Calculated properties

- AgHg₂GaS₄ [No. 121]: DFT (r2SCAN) total magnetic moment per atom 0.00 μ_B/atom
- Y₄RuCd [No. 216]: G0W0 from r²SCAN hot-electron lifetime at 2 eV (G0W0) 4.47 fs, G0W0 electron inelastic scattering length at 2 eV 0.4 nm, G0W0 electron inelastic scattering length at 5 eV 0.1 nm, inelastic lifetime τ of 2 eV holes in the G0W0 approximation 4.1 fs, G0W0 hole inelastic mean free path at 2 eV 0.3 nm
- MgAlSi [No. 62]: DFT (r2SCAN) total magnetic moment per atom 0.00 μ_B/atom
- In₅Bi₂Te [No. 8]: r²SCAN+rVV10, from the Fermi surface direction-averaged plasma frequency 5.44 eV
- Ti₄AlN₂ [No. 63]: DFT (r2SCAN) shear modulus 120 GPa, modulus of elasticity 295 GPa
- Ba4Si23 [Pm-3n], (110) surface: DFT (r2SCAN) surface energy per unit area 0.53 J m-2
- MgIr₂Sn₂ [No. 164]: r²SCAN, for the best-conducting or the mean polarisation (remark: above a zero of ε1 at 1.84 eV that is too damped to count) energy of the first plasmon for the polarisation of highest conductivity or averaged over polarisations 18.45 eV
- CaPtGe [No. 62]: DFT (r2SCAN) formation energy from the elements -0.98 eV atom⁻¹